OH-terminated α-cristobalite SiO2(101) bearing 4.9 single Si–OH groups per square nanometer, O atom (in C3H7Cl2HfO; bonded to C and Hf) of the adsorbed product of the step O-HfCl3* + iPrOH → O-HfCl2(OiPr)* + HCl (earlier: HfCl4 binds at O-H and loses Cl as HCl), adsorbate coverage of 0.61 per nm²; PBEsol ΔSCF on r2SCAN+rVV10 geometries (remark: its lab check passed, but had no case like this; the product may have lower forms); O 1s binding energy (referenced to the vacuum level of the adsorbate-free surface, calibrated to one measured line) 537.11 eV; O 1s core-level shift with respect to the substrate line -0.83 eV